Calculated properties

With DFT-r2SCAN, we obtain for monoclinic RuTa<sub>5</sub> (C2/m) (uniaxial [010] strain of +1.5%) a longest Ta bond length in the first coordination shell of 3.296 Å and a strain averaged over the two transverse directions of -0.504 %.